{"compound": "O_i point defect near the interface of a-Al2O3 on a-InGa3Zn2O8", "system": "5.8 Å deep into amorphous InGa3Zn2O8 (interface 1), Q = +2 bonded to 1 O, Q = -2 bonded to 1 Ga + 2 In + 1 Zn", "method": "HSE06", "remark": "one site in one model; the defect moves or rebonds away from this site; its depth differs with its charge; this method missed its lab check", "ε(0/-2) − E_VBM, a-InGa3Zn2O8 [eV]": 1.63, "(0/-2) charge transition level below the CBM of amorphous InGa3Zn2O8 [eV]": 1.23, "ε(0/-2) − E_VBM, a-Al2O3 [eV]": 1.21, "(0/-2) charge transition level below the CBM of amorphous Al2O3 [eV]": 4.22}
{"compound": "N on O's site near the interface of amorphous HfO2 on amorphous InGa3Zn2O8", "system": "1.9 Å into the amorphous HfO2 from interface 1, at a site bonded to 3 Hf + 1 Zn", "method": "r2SCAN", "remark": "one site in one model; a metastable level in HSE06; includes a wider rearrangement of the stack; the same calculation in HSE06 missed its lab check", "ε(+2/+1) − E_VBM, a-InGa3Zn2O8 [eV]": 1.33}